Calculated properties

Formula  System  Functional  Remark  Result
a-AlOF  ligand transfer F* + TiCl4 → Cl* + TiFCl3, which hands Cl to a top Al atom (originally bonded to 4 F and 2 O), surface area of 1.39 nm² per cell  transition-state theory on ωB97M-V//r2SCAN+rVV10  r2SCAN+rVV10 missed its lab check on barriers; a higher saddle may lie on the way; a lower path may exist; one site of one small amorphous model; the barrier may be largely the molecule's release from another site; the products lie above the transition state; the starting site has a lower form  base-10 logarithm of the forward rate per unoccupied site in s⁻¹, from the gas at 1 Torr, 350 °C -1.3; log10 of the first-order rate constant in s⁻¹ for reaction of the adsorbed reactant at 150 °C -6.8; log10 of the first-order rate constant in s⁻¹ for reaction of the adsorbed reactant at 250 °C -3.2; log10 of the first-order rate constant in s⁻¹ for reaction of the adsorbed reactant at 350 °C -0.8
Cl-passivated Ge(001)-(2×1)  reaction GeH4(g) + Cl* → H* + GeH3Cl(g) (exchange with a surface group; the two bonds swap partners) at a surface Sn atom next to Ge, A = 2.56 nm² per surface cell  transition-state theory on HSE06-D3(BJ)//r2SCAN+rVV10  not checked against measurements  log10 of the rate in s⁻¹ per unoccupied site for gas-phase reactant at 1 Torr crossing the barrier at 300 °C -7.3; log10 of the rate in s⁻¹ per unoccupied site for gas-phase reactant at 1 Torr crossing the barrier at 400 °C -5.7; log10 of the rate in s⁻¹ per unoccupied site for gas-phase reactant at 1 Torr crossing the barrier at 500 °C -4.6; log₁₀ of the first-order rate constant for reaction from the adsorbed state, in s⁻¹, at 300 °C 0.8; log₁₀ of the first-order rate constant for reaction from the adsorbed state, in s⁻¹, at 400 °C 2.5
β-Si3N4(0001) terminated with 6.0 NH2 and 6.0 NH groups per nm²  reaction N-H* + GaMe3 → N-GaMe2* + CH4 (first ligand exchange), A = 1.50 nm² per surface cell  transition-state theory on r2SCAN+rVV10  this method missed its lab check on barriers  log10 of the rate in s⁻¹ per unoccupied site for gas-phase reactant at 1 Torr crossing the barrier at 100 °C -4.6; log10 of the rate in s⁻¹ per unoccupied site for gas-phase reactant at 1 Torr crossing the barrier at 200 °C -3.8; log10 of the rate in s⁻¹ per unoccupied site for gas-phase reactant at 1 Torr crossing the barrier at 300 °C -3.3; log10 of the rate in s⁻¹ per unoccupied site for gas-phase reactant at 1 Torr crossing the barrier at 400 °C -2.9; log₁₀ of the first-order rate constant for reaction from the adsorbed state, in s⁻¹, at 100 °C -4.4; log₁₀ of the first-order rate constant for reaction from the adsorbed state, in s⁻¹, at 200 °C -0.8
SiO2 (amorphous, OH surface density 4.1/nm²)  etch step (*O)SiF3 + CH3F(g) → *OCH3 + SiF4(g) (CH3F breaking the last Si-O back bond; once the site has reacted with 2 HF), initial coordination shell of the reacting Si: 3 F at 1.56, 1.57 and 1.57 Å plus 1 O at 1.60 Å, scissile bond 1.60 Å, supercell area 1.45 nm²  transition-state theory on HSE06-D3(BJ)//r2SCAN+rVV10 with a CCSD(T) cluster correction  r2SCAN+rVV10 missed its lab check on barriers; one patch of a glass that a learned potential made; one site of one small amorphous model; the surface is metastable, as it has a lower form  log10 of the forward rate per vacant site (s⁻¹) from the gas at a reactant partial pressure of 1 Torr and 25 °C -34.4; log10 of the forward rate per vacant site (s⁻¹) from the gas at a reactant partial pressure of 1 Torr and 250 °C -18.9; log10 of the forward rate per vacant site (s⁻¹) from the gas at a reactant partial pressure of 1 Torr and 600 °C -10.5; base-10 logarithm of the first-order rate constant in s⁻¹ for reaction of the adsorbed reactant at 25 °C -29.5; base-10 logarithm of the first-order rate constant in s⁻¹ for reaction of the adsorbed reactant at 250 °C -12.0; base-10 logarithm of the first-order rate constant in s⁻¹ for reaction of the adsorbed reactant at 600 °C -2.7
Cl-covered monoclinic HfO2(-111), 9.2 Cl atoms/nm²  ligand transfer Cl* + Hacac → acac* + HCl, which hands acac to a top Hf atom (originally bonded to 4 O and 3 Cl), surface area of 1.31 nm² per cell  transition-state theory on rev-vdW-DF2//r2SCAN+rVV10  r2SCAN+rVV10 missed its lab check on barriers; a higher saddle may lie on the way; a lower path may exist; includes the strain of a crowded layer  base-10 logarithm of the forward rate per unoccupied site in s⁻¹, from the gas at 1 Torr, 150 °C -9.0; base-10 logarithm of the forward rate per unoccupied site in s⁻¹, from the gas at 1 Torr, 250 °C -7.3; base-10 logarithm of the forward rate per unoccupied site in s⁻¹, from the gas at 1 Torr, 350 °C -6.1; log10 of the first-order rate constant in s⁻¹ for reaction of the adsorbed reactant at 150 °C -1.7; log10 of the first-order rate constant in s⁻¹ for reaction of the adsorbed reactant at 250 °C 1.0; log10 of the first-order rate constant in s⁻¹ for reaction of the adsorbed reactant at 350 °C 2.8
Si(100)-(2×1):H with one H on each dimer atom  etch step (*Ge)2(*GeH)SiF + HF(g) → (*Ge)2SiF2 + *GeH2 (HF breaking the Si-Ge dimer bond; Ge in place of three of the site's Si neighbours), surface area of 1.18 nm² per cell  transition-state theory on rev-vdW-DF2//r2SCAN+rVV10  r2SCAN+rVV10 missed its lab check on barriers  base-10 logarithm of the forward rate per unoccupied site in s⁻¹, from the gas at 1 Torr, 25 °C -12.9; base-10 logarithm of the forward rate per unoccupied site in s⁻¹, from the gas at 1 Torr, 250 °C -6.0; base-10 logarithm of the forward rate per unoccupied site in s⁻¹, from the gas at 1 Torr, 600 °C -2.2; log10 of the first-order rate constant in s⁻¹ for reaction of the adsorbed reactant at 25 °C -7.4; log10 of the first-order rate constant in s⁻¹ for reaction of the adsorbed reactant at 250 °C 1.1
H/4H-SiC(0001) at a coverage of one H on every surface Si site  etch step (*C)3SiH + CF3(g) → (*C)3Si• + CHF3(g) (CF3• taking H), simulation cell of 0.98 nm²  transition-state theory on HSE06-D3(BJ)//r2SCAN+rVV10  this method missed its lab check on barriers; on the hexagonally stacked one of this polytype's two terraces; semilocal DFT tends to lower or remove radicals' barriers  log10 of the forward rate per vacant site (s⁻¹) from the gas at a reactant partial pressure of 1 Torr and 25 °C 3.1; log10 of the forward rate per vacant site (s⁻¹) from the gas at a reactant partial pressure of 1 Torr and 250 °C 2.9; log10 of the forward rate per vacant site (s⁻¹) from the gas at a reactant partial pressure of 1 Torr and 600 °C 3.0; base-10 logarithm of the first-order rate constant in s⁻¹ for reaction of the adsorbed reactant at 25 °C 11.4; base-10 logarithm of the first-order rate constant in s⁻¹ for reaction of the adsorbed reactant at 250 °C 11.8
α-AlF3 (01-12) surface with one additional AlF3 unit on it  ligand transfer F* + TiCl4 → Cl* + TiFCl3, which hands Cl to the added Al atom (originally bonded to 5 F), surface area of 1.92 nm² per cell  transition-state theory on rev-vdW-DF2//r2SCAN+rVV10  r2SCAN+rVV10 missed its lab check on barriers; a higher saddle may lie on the way; a lower path may exist; the barrier may be largely the molecule's release from another site  base-10 logarithm of the forward rate per unoccupied site in s⁻¹, from the gas at 1 Torr, 250 °C -2.2; base-10 logarithm of the forward rate per unoccupied site in s⁻¹, from the gas at 1 Torr, 350 °C -1.7; log10 of the first-order rate constant in s⁻¹ for reaction of the adsorbed reactant at 150 °C -4.4; log10 of the first-order rate constant in s⁻¹ for reaction of the adsorbed reactant at 250 °C -1.0; log10 of the first-order rate constant in s⁻¹ for reaction of the adsorbed reactant at 350 °C 1.4
TiO2 termination of the clean tetragonal SrTiO3(001) surface  etch step *TiF + HF(g) → *TiF-F + H (on 1 O) (HF splitting its H-F bond; once the site has reacted with 1 HF), surface area of 1.21 nm² per cell  transition-state theory on r2SCAN+rVV10  not checked against measurements; a barrierless path may exist; a higher saddle may lie on the way; a lower path may exist; a surface atom is also pulled from its site  base-10 logarithm of the forward rate per unoccupied site in s⁻¹, from the gas at 1 Torr, 250 °C 1.9; base-10 logarithm of the forward rate per unoccupied site in s⁻¹, from the gas at 1 Torr, 600 °C 2.0; log10 of the first-order rate constant in s⁻¹ for reaction of the adsorbed reactant at 25 °C -4.8; log10 of the first-order rate constant in s⁻¹ for reaction of the adsorbed reactant at 250 °C 2.7; log10 of the first-order rate constant in s⁻¹ for reaction of the adsorbed reactant at 600 °C 6.7
hydroxylated α-Al2O3(0001), with 15.3 bridging OH per nm²  reaction O-AlEt2* + H2O → O-AlEt(OH)* + C2H6 (co-reactant's ligand exchange; following O-H* + AlEt3 → O-AlEt2* + C2H6; the grafted Al is bonded to one O and one OH of the surface), 1.37 nm² cell  transition-state theory on ωB97M-V//r2SCAN+rVV10  r2SCAN+rVV10 missed its lab check on barriers  log10 of the rate in s⁻¹ per unoccupied site for gas-phase reactant at 1 Torr crossing the barrier at 100 °C 0.8; log10 of the rate in s⁻¹ per unoccupied site for gas-phase reactant at 1 Torr crossing the barrier at 200 °C 1.1; log10 of the rate in s⁻¹ per unoccupied site for gas-phase reactant at 1 Torr crossing the barrier at 300 °C 1.3; log10 of the rate in s⁻¹ per unoccupied site for gas-phase reactant at 1 Torr crossing the barrier at 400 °C 1.4; log₁₀ of the first-order rate constant for reaction from the adsorbed state, in s⁻¹, at 100 °C 3.3; log₁₀ of the first-order rate constant for reaction from the adsorbed state, in s⁻¹, at 200 °C 5.2
slab of Ge(110) whose top-layer atoms are each capped with one H  etch step (*Ge)(*GeH)2GeH + NH3(g) → (*Ge)(*GeH)GeH(NH2) + *GeH2 (NH3 breaking the Ge-Ge chain bond), simulation cell of 1.36 nm²  transition-state theory on rev-vdW-DF2//r2SCAN+rVV10  r2SCAN+rVV10 missed its lab check on barriers  log10 of the forward rate per vacant site (s⁻¹) from the gas at a reactant partial pressure of 1 Torr and 25 °C -25.1; log10 of the forward rate per vacant site (s⁻¹) from the gas at a reactant partial pressure of 1 Torr and 250 °C -13.3; log10 of the forward rate per vacant site (s⁻¹) from the gas at a reactant partial pressure of 1 Torr and 600 °C -6.9; base-10 logarithm of the first-order rate constant in s⁻¹ for reaction of the adsorbed reactant at 25 °C -18.6
Si(001)-(2×1):H surface with SB steps of the rebonded type, bare only at the reaction site  reaction SiH4(g) → SiH3* + H* (dissociative adsorption) at two neighbouring rebonded atoms at a step's foot (bare Ge and bare Ge), A = 4.73 nm² per surface cell  transition-state theory on r2SCAN+rVV10  this method missed its lab check on barriers  log10 of the rate in s⁻¹ per unoccupied site for gas-phase reactant at 1 Torr crossing the barrier at 400 °C 4.1; log10 of the rate in s⁻¹ per unoccupied site for gas-phase reactant at 1 Torr crossing the barrier at 600 °C 4.0; log10 of the rate in s⁻¹ per unoccupied site for gas-phase reactant at 1 Torr crossing the barrier at 800 °C 3.9; log10 of the rate in s⁻¹ per unoccupied site for gas-phase reactant at 1 Torr crossing the barrier at 1000 °C 3.9; log₁₀ of the first-order rate constant for reaction from the adsorbed state, in s⁻¹, at 400 °C 11.3; log₁₀ of the first-order rate constant for reaction from the adsorbed state, in s⁻¹, at 600 °C 11.4
otherwise H-covered Si(001)-2×1, with one Sn atom in the nearest like top site that isn't bonded to the site  reaction SiH2Cl2(g) → SiH2Cl* + Cl* (dissociative adsorption) at the two atoms of one dimer (bare Si and bare Si), 2.36 nm² cell  transition-state theory on RPBE//r2SCAN+rVV10  r2SCAN+rVV10 missed its lab check on barriers  log10 of the rate in s⁻¹ per unoccupied site for gas-phase reactant at 1 Torr crossing the barrier at 400 °C -1.0; log10 of the rate in s⁻¹ per unoccupied site for gas-phase reactant at 1 Torr crossing the barrier at 600 °C -0.4; log10 of the rate in s⁻¹ per unoccupied site for gas-phase reactant at 1 Torr crossing the barrier at 800 °C 0.0; log10 of the rate in s⁻¹ per unoccupied site for gas-phase reactant at 1 Torr crossing the barrier at 1000 °C 0.3
hydroxylated β-Ga2O3 substrate, (010) face, OH site density 5.8 nm^-2 (terminal) and 5.8 nm^-2 (bridging)  reaction O-H* + SnBr4 → O-SnBr3* + HBr (first ligand exchange), A = 1.37 nm² per surface cell  transition-state theory on HSE06-D3(BJ)//r2SCAN+rVV10  r2SCAN+rVV10 missed its lab check on barriers; a higher saddle may lie on the way; a lower path may exist; the products lie above the transition state  log10 of the rate in s⁻¹ per unoccupied site for gas-phase reactant at 1 Torr crossing the barrier at 400 °C 1.1; log₁₀ of the first-order rate constant for reaction from the adsorbed state, in s⁻¹, at 100 °C -7.2; log₁₀ of the first-order rate constant for reaction from the adsorbed state, in s⁻¹, at 200 °C -2.9; log₁₀ of the first-order rate constant for reaction from the adsorbed state, in s⁻¹, at 300 °C -0.1; log₁₀ of the first-order rate constant for reaction from the adsorbed state, in s⁻¹, at 400 °C 1.8
bare bixbyite In2O3(111)  ligand transfer O* + CCl4 → O-CCl3* + Cl*, which hands Cl to a top In atom (originally bonded to 5 O), 1.78 nm² cell  transition-state theory on RPBE//r2SCAN+rVV10  not checked against measurements; a lower path may exist; the ligand ends on another atom  base-10 logarithm of the forward rate per unoccupied site in s⁻¹, from the gas at 1 Torr, 150 °C -7.5; base-10 logarithm of the forward rate per unoccupied site in s⁻¹, from the gas at 1 Torr, 250 °C -5.6; base-10 logarithm of the forward rate per unoccupied site in s⁻¹, from the gas at 1 Torr, 350 °C -4.3
AlN(10-10), with one NH2 on each top Al and one H on each top N  reaction N-AlMe(OiPr)* + H → N-Al(OiPr)(CH2)* + H2 (hydrogen abstraction by a radical; following N-H* + AlMe2(OiPr) → N-AlMe(OiPr)* + CH4; the grafted Al is bonded to one N and one NH2 of the surface), 0.93 nm² cell  transition-state theory on RPBE//r2SCAN+rVV10  not checked against measurements  log10 of the rate in s⁻¹ per unoccupied site for gas-phase reactant at 1 Torr crossing the barrier at 100 °C 3.4; log10 of the rate in s⁻¹ per unoccupied site for gas-phase reactant at 1 Torr crossing the barrier at 200 °C 3.7; log10 of the rate in s⁻¹ per unoccupied site for gas-phase reactant at 1 Torr crossing the barrier at 300 °C 4.0; log10 of the rate in s⁻¹ per unoccupied site for gas-phase reactant at 1 Torr crossing the barrier at 400 °C 4.2